With DFT (PBE), we obtain for Ta (Fm-3m) (remark: doubtful: it includes the strain energy of another functional's geometry) a ΔE relative to P42/mnm of 245.6 meV per atom.